Computed values

## reaction Sn(OH)4(g) + e⁻ → Sn(OH)3(g) + OH⁺(g) + 2e⁻
B2GP-PLYP-D3(BJ)//ωB97X-D3(BJ) results
remark: not checked against measurements
thermochemical threshold energy at 0 K: 16.67 eV

## gas-phase ion-pair formation e⁻ + HfBr(NMe2)3 → HfBr(NMe2)2⁺ + NMe2⁻ + e⁻
ωB97M-V//ωB97X-D3(BJ) results
remark: not checked against measurements
thermochemical threshold energy at 0 K: 9.74 eV